Crystal  Case  Theory  Remark  log10 of the upper limit to the high-pressure-limit rate constant (s⁻¹) at 200 °C  log10 of the upper limit to the high-pressure-limit rate constant (s⁻¹) at 300 °C  log10 of the upper limit to the high-pressure-limit rate constant (s⁻¹) at 400 °C
gas-phase reaction HfCl3(NMe2) → HfCl2(NMe2) + Cl  -  a collision-limit estimate on CCSD(T)//PBE0-D3(BJ)  not checked against measurements  -39.4  -29.7  -22.8
gas-phase reaction Cu(acnac)2 → Cu(acnac) + acnac  acnac: 4-methylamino-3-penten-2-onato  a collision-limit estimate on ωB97M-V//PBE0-D3(BJ)  not checked against measurements  -9.7  -4.4  -0.6
gas-phase reaction CoCp(CO)(PF3) → CoCp(PF3) + CO  -  a collision-limit estimate on r2SCAN-D4//PBE0-D3(BJ)  not checked against measurements  -3.4  0.4  3.2
gas-phase reaction InMe2(NMe2) → InMe2 + NMe2  -  a collision-limit estimate on CCSD(T)//PBE0-D3(BJ)  not checked against measurements  -10.2  -5.0  -1.3
the gas-phase reaction [YPh3]2 → 2 YPh3  -  a collision-limit estimate on ωB97M(2)//PBE0-D3(BJ)  not checked against measurements  -13.7  -7.6  -3.2
gas-phase reaction Bi(iPr)3 → Bi(iPr)2 + iPr  -  a collision-limit estimate on PBE0-D3(BJ)  not checked against measurements  0.8  4.1  6.5
gas-phase reaction [MgPh2]2 → 2 MgPh2  -  a collision-limit estimate on ωB97M-V//PBE0-D3(BJ)  not checked against measurements  3.8  6.6  8.6
gas-phase reaction ZrCp2(NEtMe)2 → ZrCp2(NEtMe) + NEtMe  -  a collision-limit estimate on ωB97M(2)//PBE0-D3(BJ)  not checked against measurements  -11.3  -5.7  -1.7
gas-phase reaction BiMe2F → BiMe2 + F  -  a collision-limit estimate on r2SCAN-D4//PBE0-D3(BJ)  not checked against measurements  -30.0  -21.8  -16.1
gas-phase reaction HfF(OMe)3 → Hf(OMe)3 + F  -  a collision-limit estimate on ωB97M-V//PBE0-D3(BJ)  not checked against measurements  -54.3  -41.4  -32.4
gas-phase reaction GaH2(SiH3) → GaH2 + SiH3  -  a collision-limit estimate on PBE0-D3(BJ)  not checked against measurements  -14.0  -8.6  -4.9
gas-phase reaction BH2(NiPr2) → BH2 + NiPr2  -  a collision-limit estimate on ωB97M-V//PBE0-D3(BJ)  not checked against measurements  -41.2  -30.6  -23.2